Simulation summary

1. AlCu2La (No. 194): r²SCAN (remark: metallic, and in good metals electrons carry most of the heat) electronic contribution to the thermal conductivity at 300 K (Wiedemann–Franz law) 16 W m⁻¹ K⁻¹, B/G 3.84, longitudinal wave speed c_L 4.13 km/s, shear-wave speed c_s 1.82 km/s, average sound speed v_avg 2.05 km/s, T_Debye 225 K, minimum lattice thermal conductivity 0.59 W m⁻¹ K⁻¹
2. Sr10P6O24S (No. 147): r²SCAN band gap pressure coefficient 26.9 meV/GPa, calculated change in band gap per unit volumetric strain -2.09 eV, calculated derivative of the smallest direct gap with respect to ln V -2.09 eV, hydrostatic bulk modulus 77.5 GPa
3. CuNaCs4O2Se (No. 123): HSE06 calculated E_gap 2.26 eV
4. Fe6MnGe (No. 187): r²SCAN avg. Bader charge (Mn) 0.45 e, avg. Bader charge (Fe) 0.00 e, avg. Bader charge (Ge) -0.43 e